PBEsol gives Ti₄WRu₃ (110) (space group No. 123) (6.5 Å film) a work function of 4.7 eV.

r2SCAN-L predicts that a (110)-oriented film of NbPt₄Pd₂ (about 11 Å thick (on the ordered crystal's own axes)) has a work function of 5.0 eV.

PBEsol gives Pt₃Cu₂ (0001) (space group No. 166) (10.8 Å film) a work function of 5.8 eV.

WC gives Fe₁₃Si₂ (001) (space group No. 12) (14.0 Å film) a work function of 3.8 eV.

r2SCAN gives HgSn₃SbAs (001) (space group No. 11) (8.9 Å film) a work function of 4.2 eV.

PBEsol gives AgCu (001) (space group No. 65) (12.4 Å film) a work function of 4.3 eV.

PBEsol predicts that the (100) surface of YMoO3 (space group Pnma) (11.8 Å film) (remark: not the ground state; doubtful: the cells may be in different spin or electronic states, so their differences needn't come from the stated change) has a work function of 3.7 eV.

HSEsol gives RuPt₅ (110) (space group No. 123) (3.9 Å film) a work function of 5.8 eV.